Computed values

Formula  Symmetry  System  Functional  Remark  a_iso(⁹¹Zr) [MHz]
monoclinic zirconia  -  fluorine substitutional on oxygen next to a hafnium substitutional on zirconium, charge 0, spin 1/2, on the O site with 3 Zr at a mean 2.09 Å, about C1 symmetry, nucleus: Zr with 7 O at 2.09 to 2.28 Å, 3.37 Å from the atom with the most spin  r²SCAN on HSE06 geometries  hardly checked against measurements for such a metal; much of the isotropic part may be the PAW potential's error; the isotropic part is numerically unsure by about 3 MHz; the orbital term is left out, and may be large; the isotropic part lacks core polarization; in a test radical the isotropic part was over 25% off the all-electron value  21.0
HfZrO4  Pc  Sr on Hf's site next to W on Hf's site, polar orthorhombic phase, Hf and Zr in alternate (001) planes, charge +1, spin 1/2, about C1 symmetry, nucleus: Zr with 7 O at 2.03 to 2.29 Å, 4.02 Å from the atom with the most spin  DD-PBE0 on HSE06 geometries  this charge is never the stable one; the isotropic part is numerically unsure by about 3 MHz; the isotropic part lacks core polarization  -16.3
zirconium silicate  I4₁/amd  fluorine substitutional on oxygen next to a lanthanum substitutional on zirconium, charge +1, spin 1/2, about C1 symmetry, nucleus: Zr with 8 O at 2.05 to 2.31 Å, 2.11 Å from the atom with the most spin  r²SCAN on HSE06 geometries  the defect's images may have set the spin's place; the isotropic part is numerically unsure by about 3 MHz; the isotropic part lacks core polarization; in a test radical the isotropic part was over 25% off the all-electron value  9.04